With hybrid DFT (HSE06), we obtain for CsCaP (space group P4/nmm) (+0.5% biaxial strain in the (001) plane) a calculated smallest direct gap of 2.652 eV.
Calculations on CsLaTl2I6 (space group R3) (cell parameters taken from RbLaTl2I6) with hybrid DFT (HSE06) yield a calculated smallest direct gap of 3.920 eV.
Calculations on Na2MgHgF6 (space group R3) (uniaxial [1-100] strain of -1%) with GW (G0W0 from PBE) yield a calculated smallest direct gap of 6.101 eV.
Calculations on Bi2TeO6 (space group Ccce) with DD-RSH-CAM+SOC yield a calculated smallest direct gap of 3.585 eV.